First-principles data

PBEsol on HSE06 geometries predicts that the C_{N}–V_{N} pair in sinoite (disilicon dinitride oxide) (charge +3, spin 1/2, about C1 symmetry, nucleus: C with 3 Si at 1.75 to 1.85 Å, part of the defect and with the most spin) has an isotropic ¹³C hyperfine coupling constant of 57.6 MHz, a ¹³C anisotropic hyperfine parameter b (A∥ = a + 2b) of 61.9 MHz and a spin-up minus spin-down electron count in the atom's Voronoi cell of 0.726 electrons. CCSD(T)//ωB97X-D3(BJ) predicts that the gas-phase ion-pair formation e⁻ + ZnH(OiPr) → ZnH⁻ + OiPr⁺ (rearranged) + e⁻ (remark: not checked against measurements) has a 0 K thermochemical limit for the reaction of 8.87 eV. RPA@PBEsol//r²SCAN+rVV10 predicts that NH3 on am-HfO2 with a surface OH concentration of 6.7×10¹⁴ cm⁻² (0.84 intact molecules per nm²) (remark: not checked against measurements; one small patch, and a learned potential made the glass) has an energy of adsorption, negative when adsorption is favorable of -0.94 eV. r²SCAN gives the point defect S_{F} in rutile magnesium fluoride in No. 136 a shortest S–Mg bond length, q = -1 of 2.25 Å and a S dopant offset from the lattice site at q = -1 of 0.62 Å. transition-state theory on HSE06-D3(BJ)//r²SCAN+rVV10 gives the reaction H2O(g) → OH* + H* (dissociative adsorption; OH goes to the Si atom and H to the Ge atom) at neighbouring atoms of two dimers in one row (bare Si and bare Ge) on 2×1 reconstruction of the clean Si(001) surface (2.36 nm² surface cell) (remark: r2SCAN+rVV10 missed its lab check on barriers; the path was followed in a higher electronic state) a log rate (base 10, s⁻¹ per free site) with the gas at 1 Torr as the initial state, at 400 °C of 4.0, a log rate (base 10, s⁻¹ per free site) with the gas at 1 Torr as the initial state, at 600 °C of 3.6, a log rate (base 10, s⁻¹ per free site) with the gas at 1 Torr as the initial state, at 800 °C of 3.3 and a log rate (base 10, s⁻¹ per free site) with the gas at 1 Torr as the initial state, at 1000 °C of 3.2. rev-vdW-DF2 gives one Ag atom filling a single Rh vacancy 4.3 Å beneath the Al/Rh-terminated (110) facet of RhAl an Ag height above the topmost atoms of the clean surface of -4.30 Å, an Ag displacement from the ideal lattice site of 0.04 Å, a nearest-neighbor Ag–Al distance of 2.65 Å, a nearest-neighbor Ag–Rh distance of 2.93 Å, a Bader net atomic charge Q(Ag) of -1.00 e and a maximal displacement magnitude among host atoms of 0.11 Å. RPBE//rev-vdW-DF2 gives Rh(EtCp) adsorbed on Rh(111) precovered with 3.0 I per nm² (surface cell area 1.01 nm²) (remark: the same calculation in rev-vdW-DF2 missed its lab check on clean surfaces) a formation energy, ΔE_form, using solid Rh, CH4 gas and H2 gas as references of 8.16 eV and a change in adsorption energy relative to the clean surface (positive = weaker binding) of 0.39 eV. rev-vdW-DF2//r²SCAN+rVV10 gives the etch step (*N)2(*NH)SiF + H2O(g) → (*N)(*NH)SiF(OH) + *NH (H2O breaking the Si-N back bond (to *N)) on β-Si3N4(0001) with surface densities of 6.0 NH2/nm² and 6.0 NH/nm² (1.50 nm² surface cell) (remark: not checked against measurements) an energy of adsorption before the reaction step (negative if bound) of -0.40 eV, an energy of reaction, separated reactants to product of 0.40 eV and a reaction energy ΔE = E(product) − E(separated reactants), most favorable site found of -0.08 eV. HISS gives a C dangling bond back-bonded to three Si atoms near the interface of SiO2 on the polar (0001) and (000-1) faces of 4H-SiC (0.8 Å into the 4H-SiC from interface 2, the C face, (000-1), of 4H-SiC against SiO2, total charge +1, reaction: among the atoms of C-H + H on an anion, a step that breaks C-H and C-H and forms H-H) (remark: one path at one site in one model; a more direct path may be much lower; a higher saddle may be missing; the same calculation in HSE06 missed its lab check) a forward activation energy of 3.11 eV and a reverse energy barrier of 0.92 eV. r²SCAN+rVV10 predicts that the reaction Hf* + F* + SiBr4(g) → HfBr* + SiFBr3(g) at a top Hf atom (originally bonded to 6 F) on a-HfF4 (1.39 nm² surface cell) (remark: not checked against measurements; one site of one small amorphous model) has a reaction energy of the ligand's uptake of -0.38 eV. HSE predicts that the point defect As_{O} in wurtzite beryllium oxide in No. 186 (using elemental reference phases for the atomic chemical potentials) (remark: not checked against measurements) has a formation energy (charge -1, Fermi level at VBM) of 17.09 eV. GGA-PBEsol gives LaGaO3 (perovskite) (SG Pnma, relaxed to σij = 0, pseudocubic a ≤ b ≤ c, one domain, 0 K, fixed strain) (remark: not checked against measurements) an εr along c between E = −1 and +1 MV/cm of 27.6, an electric-field-induced polarisation in the c direction at 1 MV/cm of 2.36 μC/cm² and a volumetric capacitive energy density at 1 MV cm⁻¹ along c of 1.17 J/cm³.